Within r²SCAN+rVV10, the Pt$_{Al}$ defect in In$_3$AlAs$_4$ [#215] (ordered alloy) (remark: this charge state isn't settled) is found to have a r$_{min}$(Pt–As), charge state q = 0 of 2.42 Å, a distance of the Pt atom from the lattice site, charge 0 of 0.20 Å, a r$_{min}$(Pt–As), charge state q = -1 of 2.43 Å and a distance of the Pt atom from the lattice site, charge -1 of 0.04 Å.